DFT results

In2Al2AsP2Sb [Pm]; DFT-PBEsol; computed band gap: 0.35 eV
WSe2, freestanding sheet, two layers, parallel, Se over W; rev-vdW-DF2 (remark: doubtful); bilayer binding energy: 0.353 J/m^2